DFT (PBEsol) run on Cs₄TlCl₅ (#79), (110) surface, 22.7 Å thin film finished: CBM depth below vacuum = 0.83 eV